First-principles data

crystal & symmetry & system & method & remark & result & expt. \\
\hline
tetragonal Ti$_5$Te$_4$ & No. 87 & neutral Te vacancy (V$_\text{Te}$), Ti-rich case, periodic cell with 27 atoms & LDA & doubtful: it includes the strain energy of another functional's geometry & defect formation energy 2.54 eV & - \\
tetragonal CsTl$_2$NbTe$_4$ & No. 121 & - & LDA & doubtful & directional harmonic mean hole mass ⟨1/m$_h$*⟩⁻¹ 0.539 m_e & - \\
B3 BeSe & - & substitutional Rh impurity at the Be site (Rh$_\text{Be}$), 1 out of 27 & HSE06 & doubtful & calculated maximum bandgap in the neighbourhood of the Fermi energy 1.461 eV & undoped BeSe (adamantine, F-43m): band gap = 4.3 eV (300 K) \\
trigonal ordered Si$_{0.5}$Ge$_{0.25}$Sn$_{0.25}$ & No. 164 & neutral Si-on-Sn antisite (Si$_\text{Sn}$), 32-atom supercell & HISS & - & calculated maximum bandgap in the neighbourhood of the Fermi energy 0.824 eV; calculated gap between the highest occupied and lowest unoccupied levels 0.824 eV & - \\
orthorhombic La$_2$Pt$_2$Si$_3$Ge & No. 38 & - & PBEsol & - & D(E) averaged from about 0.4 eV below to about 0.4 eV above E$_F$ 0.355 states/eV per atom; E$_{mix}$ (ref. LaPtSi$_2$ and LaPtGe$_2$, both Cmcm) -22.85 meV/atom & - \\
monoclinic Na$_5$GaGe$_2$ (100) surface & No. 11 & 11.1 Å thick & WC & doubtful: it includes the strain energy of another functional's geometry & γ$_{surf}$ 0.41 J/m2 & - \\
orthorhombic Rb$_2$PdF$_3$Br (110) surface & No. 38 & 5.4 Å thick & r2SCAN+rVV10 & doubtful: it includes the strain energy of another functional's geometry & γ$_{surf}$ 0.36 J/m2 & - \\
orthorhombic TiTaAl$_4$ & No. 63 & neutral H interstitial defect (H$_\text{i}$), 36-atom supercell & MS-PBEl & - & D(E) averaged from about 0.4 eV below to about 0.4 eV above E$_F$ 0.432 states/eV per atom & - \\
scheelite SrWO$_4$ & No. 88 & substitutional Mn impurity at the W site (Mn$_\text{W}$), 1 out of 8 & HSE06 & - & calculated maximum bandgap in the neighbourhood of the Fermi energy 2.225 eV; calculated gap between the highest occupied and lowest unoccupied levels 2.225 eV; total spin moment m$_s$ of the cell 1 μ_B; largest atomic spin magnetic moment 0.868 μ_B & - \\
orthorhombic VMoPtNi & No. 47 & - & r²SCAN & - & cell parameter a 3.609 Å; b 3.765 Å; length of lattice vector c 3.955 Å & - \\
tetragonal NpOSe & No. 129 & - & HSE06 & - & magnetization M 1.00 μB per atom & - \\
Cd2HgSe2Te & P3m1 & - & PET-OMAD-S (machine-learned potential) & - & G$_{Hill}$ 13.21 GPa; modulus of elasticity (Hill average) 36.19 GPa; second-order elastic constant C$_{11}$ 68.76 GPa; second-order elastic constant C$_{12}$ 37.47 GPa; second-order elastic constant C$_{13}$ 32.69 GPa; second-order elastic constant C$_{33}$ 74.31 GPa & - \\